First-principles data

harmonic transition-state theory on r2SCAN+rVV10//rev-vdW-DF2 predicts that Ir(CH2CHCH2)2* + O* → Ir(CH2CHCH2)(CH2CCH2)* + OH* on Ir(211) (remark: the same calculation in rev-vdW-DF2 missed its lab check on barriers) has a log10 of the site-normalized forward rate constant in s⁻¹ at unit coverages, 200 °C of -5.6, a log10 of the site-normalized forward rate constant in s⁻¹ at unit coverages, 300 °C of -2.6, a log10 of the site-normalized forward rate constant in s⁻¹ at unit coverages, 400 °C of -0.4 and a log10(k_rev/s⁻¹) at 300 °C, per site at unit coverages of -4.5. harmonic transition-state theory on rev-vdW-DF2 predicts that the decomposition of surface-bound CH3C(C)CH to surface-bound CH3C(C)C and hydrogen adatom on Ni(111) (remark: this method missed its lab check on barriers) has a log10 kf(200 °C) in s⁻¹ of 6.3, a log10 kf(300 °C) in s⁻¹ of 7.5, a log10 kf(400 °C) in s⁻¹ of 8.4 and a log10(k_rev/s⁻¹) at 300 °C, per site at unit coverages of 7.7.